Simulation summary

Task: estimate the r²SCAN+rVV10 result for Pt2GaSe5F [Cm, No. 8].
Answer: mass density 7.83 g/cm³, formation energy ΔEcp relative to the most competing phases 25 meV/atom, cohesive energy 4.13 eV/atom and total DOS at the Fermi energy 0.03 per eV per atom

Q: What does diffusion Monte Carlo on cohesion (with LDA's fixed nodes) give for beryllium oxide (BeO) [P42/mnm, No. 136]?
A: The cohesive energy E_coh from diffusion quantum Monte Carlo is 6.08 eV/atom.
As measured, BeO (P63mc) has a cohesive energy of 6.07 eV per atom.

Task: estimate the r²SCAN+rVV10 result for the (10-11) surface of Zn2InAlSeS4 [R3m].
Answer: specific surface energy 0.53 J/m²

Q: What does r2SCAN meta-GGA give for Cr4HfTe5 [P-6m2]?
A: The mass density is 7.15 g/cm³, the formation energy ΔEcp relative to the most competing phases is 107 meV/atom, the cohesive energy is 3.60 eV/atom and the total DOS at the Fermi energy is 0.29 per eV per atom.

Q: What does r2SCAN meta-GGA give for SrBiNbO5 [P21/c]?
A: The volume is 14.2 Å³ per atom.

Q: What does HSE06 hybrid DFT give for lithium oxide (LiO2) [Cccm, No. 66]?
A: The formation enthalpy is -0.90 eV/atom.

Q: What does r²SCAN+DMFT at 600 K with J = 0.73 eV and a fixed double counting give for scandium manganese silicide (Sc2Mn3Si) [P63/mmc, No. 194] (j: 0.73, double counting: fixed, bands: r2scan, kelvin: 600)?
A: The magnetic-ion contribution to the states at the poorer edge of the DMFT gap (0 if there is no gap or a wide band sets it) is 0.00 %.

Q: What does r2SCAN meta-GGA give for NaAg(NO3)F [P212121, No. 19]?
A: The formation enthalpy is -1.03 eV/atom.